Computed values

| formula | space group | method | result |
|---|---|---|---|
| TaMn6Ir6 | Cmmm | r²SCAN | energy gain of noncollinear order over the lowest collinear state 49.1 meV per magnetic atom; frozen-geometry noncollinear (NCL) energy gain 40.9 meV per magnetic atom; stabilisation energy of non-coplanar magnetic order with respect to the lowest-energy planar or collinear order 0.0 meV per magnetic atom; energy gain of the lowest magnetic state found (collinear or noncollinear) over the trial's own order 49.1 meV per magnetic atom; energy of the FM state above the lowest magnetic order (collinear or noncollinear) 437 meV per magnetic atom |
| Li3Fe3Te2O12 | P1 | r²SCAN | energy gain of noncollinear order over the lowest collinear state 0.0 meV per magnetic atom; frozen-geometry noncollinear (NCL) energy gain 0.0 meV per magnetic atom; stabilisation energy of non-coplanar magnetic order with respect to the lowest-energy planar or collinear order 0.0 meV per magnetic atom; energy gain of the lowest magnetic state found (collinear or noncollinear) over the trial's own order 0.0 meV per magnetic atom; net magnetic moment per magnetic atom with unconstrained spin directions 1.67 μ_B; magnetisation with non-collinear order allowed 0.28 T |